{"compound": "wurtzite gallium nitride", "space_group": "No. 186", "system": "aluminum-for-gallium substitution adjacent to a manganese-for-gallium substitution (Al_Ga–Mn_Ga), charge 0, spin 2, about Cs symmetry, nucleus: Ga with 4 N at 1.94 to 1.97 Å, 3.15 Å from the atom with the most spin, mean of 2 alike", "method": "DFT-HSE06", "remark": "the isotropic part lacks core polarization", "Fermi contact term for ⁶⁹Ga [MHz]": 11.3, "Ga-69 dipolar hyperfine constant A_dip (A∥ = A_iso + 2A_dip) [MHz]": 0.74}